{"compound": "Mg14CuSn", "space_group": "P-6m2", "method": "r2SCAN", "reflectance (450 nm) [%]": 86, "reflectance (550 nm) [%]": 87, "reflectance (633 nm) [%]": 87, "reflectance (650 nm) [%]": 87}